DFT results

When B2 ScZn in Pm-3m is calculated with r²SCAN (remark: doubtful), the average Fermi velocity is 4.172 10⁵ m/s. We ran rSCAN on V2MoRu in Fm-3m (on the lattice of Nb2MoRu) (remark: doubtful) and found that its average Fermi velocity is 2.267 10⁵ m/s.